Calculated properties

Crystal	Symmetry	Method	Mean plasma energy ħω_p [eV]
BaNb$_5$O$_8$	P4/m	r2SCAN, from the Fermi surface	2.32
Ti$_3$Pd$_2$	P4/mmm	r2SCAN, from the Fermi surface	3.43
ZrHSe	P-6m2	r2SCAN+rVV10, from the Fermi surface	5.81
Sr$_3$Rh$_2$	R-3	r2SCAN, from the Fermi surface	1.52